Simulation summary

We ran DFT (r2SCAN) on orthorhombic Pd3Au2Sn8 in Cmmm, orthorhombic and found that its minimum palladium–tin bond distance d_min is 2.84 Å and its minimum gold–tin bond distance d_min is 2.88 Å.
When rhombohedral Sr2Ni15Cu2 in R-3m, rhombohedral is calculated with DFT (r2SCAN), the closest Cu–Cu contact distance is 2.36 Å, the closest Ni–Ni contact distance is 2.36 Å and the minimum strontium–copper bond distance d_min is 2.97 Å.
When monoclinic Bi2Cu(SeO3)4 in P21/c, monoclinic is calculated with DFT (r2SCAN), the minimum selenium–oxygen bond distance d_min is 1.69 Å, the minimum copper–oxygen bond distance d_min is 1.92 Å and the minimum bismuth–oxygen bond distance d_min is 2.27 Å.
We ran DFT (r2SCAN) on Pd8AsTe2 in C2/m and found that its minimum palladium–arsenic bond distance d_min is 2.53 Å and its minimum palladium–tellurium bond distance d_min is 2.64 Å.
We ran DFT (r2SCAN) on tetragonal Y5Cu4Au in P4/mmm, tetragonal and found that its minimum yttrium–copper bond distance d_min is 3.00 Å and its minimum yttrium–gold bond distance d_min is 3.08 Å.
We ran r2SCAN+rVV10 on trigonal KHgAsCl6 in P312, trigonal and found that its minimum arsenic–chlorine bond distance d_min is 2.51 Å, its minimum mercury–chlorine bond distance d_min is 2.67 Å and its minimum potassium–chlorine bond distance d_min is 3.08 Å.
When monoclinic Th4Pd10In21 in C2/m, monoclinic is calculated with DFT (r2SCAN), the minimum palladium–indium bond distance d_min is 2.67 Å and the minimum thorium–indium bond distance d_min is 3.22 Å.
When hexagonal Cu5Zn in P-62m, hexagonal is calculated with DFT (r2SCAN), the closest Cu–Cu contact distance is 2.54 Å and the minimum copper–zinc bond distance d_min is 2.55 Å.
We ran DFT (r2SCAN) on YIr2Zn4 in P42/mnm and found that its minimum iridium–zinc bond distance d_min is 2.55 Å and its minimum yttrium–iridium bond distance d_min is 3.04 Å.
We ran r2SCAN+U on monoclinic RbLiPuCl5 in C2/c, monoclinic and found that its minimum lithium–chlorine bond distance d_min is 2.38 Å, its minimum plutonium–chlorine bond distance d_min is 2.72 Å and its minimum rubidium–chlorine bond distance d_min is 3.23 Å.
We ran DFT (r2SCAN) on ZrTiMoRh in P4mm and found that its minimum titanium–molybdenum bond distance d_min is 2.71 Å, its minimum titanium–rhodium bond distance d_min is 2.77 Å and its minimum zirconium–rhodium bond distance d_min is 2.82 Å.
When cubic TaNbWMn in F-43m, cubic is calculated with DFT (r2SCAN), the minimum niobium–tungsten bond distance d_min is 2.73 Å and the minimum tantalum–manganese bond distance d_min is 2.73 Å.